First-principles data

* InGaZnO4 (amorphous, low density, 5.24 g/cm³), O atom (bonded to 2 In and 1 Zn; 3.30 Å from the defect) at an O vacancy (charge 0; the missing O was bonded to 3 In and 1 Zn; nearest metals In at 1.5 Å, In at 2.0 Å, Zn at 2.8 Å, In at 2.8 Å and In at 3.3 Å): DFT-r2SCAN (remark: not checked against measurements; a learned potential made the glass; with the core hole its sign may differ) initial-state chemical shift of the O 1s binding energy from its mean in the defect-free film -0.40 eV, initial-state O 1s core-level shift (CLS) from the same atom's binding energy in the pristine structure -0.18 eV